formula & symmetry & method & ΔE$_{f}$ [eV per atom] \\
\hline
Hf$_{2}$YN$_{3}$ & I4/mmm, #139 & optB88-vdW & -2.05 \\